First-principles data

Crystal	Symmetry	System	Functional	Remark	Result
RbAgZnTe2	P21/c	temperature: 300	Boltzmann equation in r²SCAN+rVV10	-	orientation-averaged phonon thermal conductivity at 300 K from r²SCAN Boltzmann transport calculations 0.49 W m-1 K-1; lowest directional κ_L at 300 K (r2SCAN, phonon BTE) 0.42 W m-1 K-1; lattice thermal conductivity anisotropy ratio κ_max/κ_min at 300 K (BTE, r2SCAN) 1.30; mean relative phonon linewidth at 300 K (dispersion-corrected r2SCAN) 5.5 %; off-diagonal share of the phonon thermal conductivity at 300 K (r2SCAN including dispersion interactions) 33 %
AsCa2Rb2Sb	P4mm, #99	-	r²SCAN+rVV10	-	mass per unit volume 3.32 g cm⁻³; energy above the lowest-energy combination of other phases 9 meV per atom; atomization energy per atom 3.00 eV per atom
Mg2NiPdSb2	R3m	-	r2SCAN	-	r2SCAN square-wire resistivity ρ (w = 8 nm, T = 300 K) 23.2 μΩ-cm
Ba2Cl6Pb	Fmm2, #42	-	r2SCAN	-	average volume per atom 31.5 Å³/atom
BeMg2Ni3	R-3m, #166	-	r2SCAN	-	ρ_ph(300 K) along the best-conducting direction (r2SCAN) 6.57 μΩ-cm; r2SCAN electrical resistivity anisotropy ratio (max/min) 2.72; ρ_ph(77 K) from Ziman's formula with r2SCAN 1.17 μΩ-cm; phonon-limited temperature coefficient of resistivity α (300 K) 0.40 % per K; r2SCAN Drude scattering time τ at 300 K 20.1 fs; ħω_p (r²SCAN) 4.63 eV
ThCr2Si2-type Co2LaSi2	I4/mmm, #139	-	r2SCAN	-	formation energy from the elements -0.65 eV per atom
NbS2Sn	P63/mmc, #194	-	rev-vdW-DF2	-	net magnetization 0.00 Bohr magnetons per atom
Po6SrTe2	P4/nmm, #129	-	r2SCAN	-	net magnetization 0.00 Bohr magnetons per atom
AlGaIn2P4	Pc, #7	-	r2SCAN	without LO-TO splitting	ω_max(Γ) 430 cm^-1
GaLi3	P63/mmc, #194	-	r2SCAN	-	average volume per atom 16.5 Å³/atom
AlBe2F7	R-3, #148	-	r²SCAN+rVV10	-	minimum optical phonon frequency at q = 0 120 cm^-1; ω_max(Γ) with LO–TO splitting 983 cm^-1
B4Fe4Zn	Pmmn, #59	-	PBEsol, at 300 K with vibrations	-	atomic volume at 300 K with phonon contributions (PBEsol) 8.46 Å³/atom